First-principles data

With hybrid DFT (HSE06), we obtain for Hf2GeN [P63/mmc] a volume of 15.2 Å³/atom.
With r2SCAN+D3(BJ), we obtain for InSb3SSe5 [Cm] an electron effective mass of 0.27 m_e.
With HSE12s, we obtain for LiBa<sub>2</sub>CuSb<sub>2</sub> (lithium barium copper antimonide) [P-6m2, No. 187] a theoretical smallest direct gap of 0.978 eV.
Calculations on MgNi<sub>2</sub>Ga intermetallic [P4/mmm, No. 123] with PET-OMat-S (machine-learned potential) (remark: without LO-TO splitting) yield a highest zone-center phonon of 339 cm-1.
With DFT (r2SCAN), we obtain for Sn<sub>5</sub>GeSi<sub>3</sub>C [Cm, No. 8] (-1.5% biaxial strain in the (001) plane) a density of states within about 0.2 eV of the Fermi level of 0.050 states/eV per atom, an energy relative to the unstrained cell of 4.473 meV/atom and a mean in-plane stress, positive in tension of -1.950 GPa.
Calculations on Cd4Hg2STe5 [P3m1] with DFT (r2SCAN) yield a volume of 33.7 Å³/atom.
Calculations on Li2YScSe3S [Pm] with DFT-PBEsol (remark: doubtful) yield an electron effective mass of 0.47 m_e.
Calculations on VRu<sub>5</sub> intermetallic [Cmmm, No. 65] (on the lattice of VNi5) with DFT (r2SCAN) (remark: without LO-TO splitting) yield a highest zone-center phonon of 394 cm-1.
Calculations on Ti<sub>2</sub>RuCu intermetallic [Fm-3m, No. 225] with DFT-PBEsol yield a density of states within about 0.2 eV of the Fermi level of 0.792 states/eV per atom, a mean Fermi velocity of 3.205 10⁵ m/s, a shear modulus (Hill average) of 42.93 GPa, a Young's modulus (Hill average) of 119.6 GPa, an elastic constant C11 of 207.6 GPa and an elastic constant C12 of 176.1 GPa.
Calculations on Rb3WO3F3 [R3] with DFT-PBEsol yield a volume of 18.9 Å³/atom.
Calculations on Cu<sub>2</sub>MnSiSe<sub>4</sub> [I-42m, No. 121] (+0.8% biaxial strain in the (001) plane) with DFT-PBEsol yield a lowest optical phonon at the zone centre (negative if imaginary) of 50.15 cm⁻¹.
Calculations on BaInGa<sub>3</sub> intermetallic [I-4m2, No. 119] with DFT (r2SCAN) yield a density of 6.330 g/cm³, a mean distance to the nearest neighbour of 2.843 Å, a lattice constant a of 4.679 Å, a lattice constant c of 11.06 Å and a mean distance from the In site to its 4 nearest neighbours of 2.769 Å.
With DD-RSH-CAM, we obtain for MgCd<sub>4</sub>S<sub>2</sub>Se<sub>3</sub> [Imm2, No. 44] a theoretical smallest direct gap of 2.468 eV.
Calculations on YRuCu intermetallic [Imma, No. 74] (+1% biaxial strain in the (001) plane) with DFT-PBEsol yield a volume of 16.7 Å³/atom.
Calculations on Ba1 Hf2 O6 Sr1 [R3] (2.5 GPa) with DFT-PBEsol yield a lowest optical phonon at the zone centre (negative if imaginary) of 107.8 cm⁻¹, a mean electronic relative permittivity of 4.090, a long-wavelength refractive index (mean over directions) of 2.022 and a birefringence (extraordinary less ordinary index) of -0.083.
Calculations on VPtSSe3 [Pm] with rVV10 yield a magnetic moment of 0.16 μB/atom.